Calculated properties

A neutral Cd vacancy (V(Cd)) in rhombohedral ordered Cd₀.₅Zn₀.₅Te in No. 160 (28-atom cell) was studied in DFT-PBE (remark: doubtful), where its total spin moment ms of the cell equals 0.459 Bohr magnetons and its maximum local spin moment equals 0.038 Bohr magnetons.

Within RPBE, a neutral Al vacancy (V(Al)) (site 1 of 3) in monoclinic Al₃GaN₈Sc₄ in No. 6 (32-atom cell) (remark: doubtful: the moment doesn't fit the electron count, so bands are partly filled on this k-mesh) is found to have a total spin moment ms of the cell of 1.352 Bohr magnetons and a maximum local spin moment of 0.216 Bohr magnetons.

Within DFT-PBEsol, a neutral As vacancy (V(As)) (next to 1 Ga and 3 In) in monoclinic As₂GaIn₃P₂ in No. 6 (32-atom cell) (remark: doubtful) is found to have a total spin moment ms of the cell of 0.320 Bohr magnetons and a maximum local spin moment of 0.035 Bohr magnetons.

Ge substituting for P (next to 1 Al and 3 Ga) in GaAlP2 in R3m (under +4.5% of biaxial strain in the (0001) plane ({111} on the underlying cubic axes), 1 in 14) was studied in DFT-PBEsol (remark: doubtful: the moment doesn't fit the electron count, so bands are partly filled on this k-mesh), where its total spin moment ms of the cell equals 0.764 Bohr magnetons and its maximum local spin moment equals 0.124 Bohr magnetons.